DFT-r2SCAN gives Cu2MnTe2(210) [F-43m, no. 216] (remark: perhaps lowered by a distortion) a surface energy σ of 0.50 J/m2.

an independent-particle absorption spectrum (r²SCAN, shifted to HSE06's gap) gives Ag2SeO4 [Fddd, no. 70] (gap: HSE06, wavelength: 589, thickness: 500) a theoretical absorption onset relative to the band gap of 0.59 eV, a real part of the complex refractive index at 589 nm of 1.99 and a birefringence Δn at 589 nm of 0.025.